compound  symmetry  case  functional  calculated minimum direct band gap [eV]
Sn₂SSe₃  Cm, monoclinic  in the Ge₂SSe₃ lattice  GW (G₀W₀@HSE06)  3.093